Calculations on a neutral Co-site vacancy (next to 8 Co, 2 Fe and 2 Mn) in MnFe2Co8Ni [Cmm2, #35] (36-atom supercell, elemental reference states) with r2SCAN yield an E_f of 1.8 eV.
With r2SCAN, we obtain for a neutral Y vacancy in CaYNi2As2 [P63/mmc] (36-atom cell, from the pure elements) an E_f of 4.9 eV.
With vdW-DF, we obtain for a neutral Ru interstitial in Y6RuSb2 [P-62m] (27-atom cell, from the pure elements) (remark: doubtful: it includes the strain energy of another functional's geometry) an E_f of 0.5 eV.
With SevenNet-0 (machine-learned potential), we obtain for a neutral Co vacancy (14-fold site) in Ru2Co3Al5 [P4/mmm] (40-atom cell, from the pure elements) an E_f of 1.1 eV.
With PBEsol, we obtain for a neutral B interstitial in FeCoPt2 [I4/mmm] (32-atom cell, from the pure elements) an E_f of 0.3 eV.
Calculations on neutral Ar in an interstitial position in CuSO4 [P-42c, #112] (24-atom supercell, elemental reference states) with r2SCAN (remark: doubtful: it includes the strain energy of another functional's geometry) yield an E_f of 1.7 eV.
Calculations on a neutral Zn-on-Ga antisite in TiAuZnGa [Pmmm] (32-atom cell, from the pure elements) with HSE06 (remark: doubtful: it includes the strain energy of another functional's geometry) yield an E_f of 0.6 eV.
Calculations on a neutral Fe-site vacancy (8-fold site) in VFe4Al3 [P4/mmm, #123] (32-atom supercell, elemental reference states) with PET-OMat-S (machine-learned potential) yield an E_f of 0.9 eV.